Task: estimate the r²SCAN result for tetragonal Zr3NbFe4 [P4/mmm, no. 123] (remark: metallic, and in good metals electrons carry most of the heat).
Answer: B/G 2.63, longitudinal elastic wave velocity (v_l) 5.28 km/s, transverse sound velocity 2.65 km/s, average sound velocity 2.97 km/s, T_Debye 353 K and κ_L,min 0.94 W/mK

Q: What does r²SCAN give for alpha-quartz-type boron phosphate?
A: The B/G is 1.08, the longitudinal elastic wave velocity (v_l) is 8.37 km/s, the transverse sound velocity is 5.39 km/s, the average sound velocity is 5.92 km/s, the T_Debye is 829 K and the κ_L,min is 2.4 W/mK.